DFT results

1. amorphous oxide with a metal composition of In:Ga:Zn = 1:3:6, Zn atom (bonded to 4 O; to 5 O without the defect; 2.76 Å from the defect) at an O vacancy (charge +2; the missing O was bonded to 1 Ga and 3 Zn; nearest metals Zn at 2.0 Å, Zn at 2.0 Å, Ga at 2.2 Å, Zn at 2.8 Å and Ga at 3.0 Å): DFT (r2SCAN) (remark: such values missed their lab check; a learned potential made the glass; includes a lasting rearrangement of the glass) QCC C_Q for Zn-67 21.3 MHz, quadrupolar asymmetry 0.39
2. amorphous In-Zn oxide (In:Zn = 1:5), Zn atom (neighbours O at 1.94, 1.95 and 2.02 Å; H at 1.77 Å; nearest metal Zn at 2.70 Å; 1.77 Å from the defect) at an O vacancy holding one H (charge +1; as H on metal; the missing O was bonded to 4 Zn; nearest metals Zn at 1.9 Å, Zn at 1.9 Å, Zn at 2.1 Å, Zn at 2.6 Å and Zn at 3.2 Å): LAK on r2SCAN geometries (remark: such values missed their lab check; a learned potential made the glass) QCC C_Q for Zn-67 20.3 MHz, quadrupolar asymmetry 0.05
3. a-GaZnO (Ga:Zn = 1:1), Zn atom (neighbours O at 1.89, 1.94, 1.97 and 2.09 Å; nearest metal Zn at 2.90 Å; 3.49 Å from the defect) at an O vacancy (charge +2; the missing O was bonded to 1 Ga and 3 Zn; nearest metals Ga at 2.1 Å, Zn at 2.7 Å, Zn at 2.8 Å, Zn at 2.9 Å and Ga at 3.2 Å): HSE06 on r2SCAN geometries (remark: such values missed their lab check; a learned potential made the glass; includes a lasting rearrangement of the glass) QCC C_Q for Zn-67 16.9 MHz, quadrupolar asymmetry 0.15
4. a-GaZnO (Ga:Zn = 1:5), Zn atom (with a share of the trapped electrons; neighbours O at 1.97, 1.98 and 2.12 Å; nearest metal Zn at 2.49 Å; 1.86 Å from the defect) at an O vacancy (charge 0; the missing O was bonded to 1 Ga and 3 Zn; nearest metals Zn at 1.4 Å, Zn at 1.8 Å, Zn at 1.9 Å, Ga at 3.0 Å and Zn at 3.4 Å): DFT (r2SCAN) (remark: such values missed their lab check; a learned potential made the glass; includes a lasting rearrangement of the glass) QCC C_Q for Zn-67 18.3 MHz, quadrupolar asymmetry 0.79
5. a-InZnO (In:Zn = 2:1), Zn atom (bonded to 4 O; 3.16 Å from the defect) at interstitial H (charge +1; as a hydroxyl; nearest metals Zn at 2.4 Å, Zn at 2.5 Å, Zn at 2.5 Å, In at 2.8 Å and Zn at 2.9 Å): LAK on r2SCAN geometries (remark: such values missed their lab check; a learned potential made the glass) QCC C_Q for Zn-67 26.2 MHz
6. amorphous oxide with a metal composition of In:Ga:Zn = 2:1:2, Zn atom (bonded to 4 O; 2.55 Å from the defect) at interstitial H (charge +1; as a hydroxyl; nearest metals Zn at 2.5 Å, Ga at 2.5 Å, Zn at 2.5 Å, In at 2.7 Å and In at 2.7 Å): HSE06 on r2SCAN geometries (remark: such values missed their lab check; a learned potential made the glass; includes a lasting rearrangement of the glass) QCC C_Q for Zn-67 -25.2 MHz
7. amorphous In-Ga-Zn oxide (In:Ga:Zn = 10:1:1), Zn atom (bonded to 4 O at 1.89 to 1.99 Å), defect-free, quenched sample 7: r2SCAN with semicore states (remark: such values missed their lab check; a learned potential made the glass) QCC C_Q for Zn-67 31.1 MHz
8. low-density non-crystalline InGaZnO<sub>4</sub> (mass density 5.53 g/cm³), Zn atom (bonded to 4 O; 3.30 Å from the defect) at an O vacancy holding two H (charge 0; as two H on metals; the missing O was bonded to 3 In and 1 Ga; nearest metals Ga at 1.9 Å, In at 2.3 Å, In at 2.4 Å, In at 2.8 Å and Zn at 3.3 Å): LAK on r2SCAN geometries (remark: such values missed their lab check; a learned potential made the glass; includes a lasting rearrangement of the glass) QCC C_Q for Zn-67 -21.1 MHz